Computed values

formula  space group  system  functional  result
RhBi$_3$  Im$\bar{3}$  -  r2SCAN+rVV10  energy of formation -0.2 eV per atom
Cd$_{16}$Zn$_{15}$InPTe$_{31}$ (100)  Cm  -  r2SCAN  surface energy 0.3 J/m²
ZrTaIr$_2$SnSb (113)  P$\bar{4}$m2  -  PBEsol  surface energy 2.1 J/m²
Mo$_3$B  Cmcm  -  r2SCAN  energy of formation -0.2 eV per atom
Cs4NaIn2TaS8  P42/nmc  -  r2SCAN+rVV10  energy of formation -1.3 eV per atom
CoSb2  P21/c  (100) surface  r2SCAN  surface energy 0.7 J/m²
HfTiGe$_2$AsTe  P4/nmm  no spin  r2SCAN+rVV10  energy of formation -0.7 eV per atom
Sc$_8$As$_3$Se$_4$  C2/m  -  r2SCAN  net moment 0.0 μB per atom